Compound & Space group & Theory & Result \\
\hline
Pu₂CoCuO₈ & Cmmm, #65 & r²SCAN+U shifted to the HSE06 gap & refractive index at 589 nm 2.90 \\
C16H20Fe4MoN4O20 & I-42m & r²SCAN+rVV10 shifted to the HSE06 gap & ordinary refractive index at 589 nm 1.82; refractive index for 589 nm light polarised parallel to the c-axis 1.60 \\
RbIrF₆ (rubidium hexafluoroiridate(V)) & P1̄, #2 & r²SCAN shifted to the HSE06 gap & refractive index at 589 nm 1.29; optical absorption coefficient for vertical transitions at a wavelength of 589 nm 9.3 per μm \\
UAgBa₂O₆ & C2/m, #12 & r²SCAN shifted to the HSE06 gap & refractive index at 589 nm 1.44 \\
FeO₂F₂ & P1̄, #2 & r²SCAN+U+rVV10 shifted to the HSE06 gap & RI at 589 nm (vibration direction 30° from a) 1.47; n(589 nm) at 62° from c 1.48; n(589 nm) at 29° from c 1.68 \\
Ga₄AgS₇ & Pmn2₁, #31 & r²SCAN+rVV10 shifted to the HSE06 gap & refractive index at 589 nm 1.84 \\
Fe₂Rb₂Cl₇ & C2/m, #12 & r²SCAN+U+rVV10 shifted to the HSE06 gap & RI at 589 nm (vibration direction 4° from a) 0.42; refractive index for 589 nm light polarised parallel to the b-axis 1.73; index of refraction at 589 nm almost perpendicular to the ab-plane 1.76 \\
LaIr2O6 & P-31m & r²SCAN shifted to the HSE06 gap & refractive index at 589 nm 1.18 \\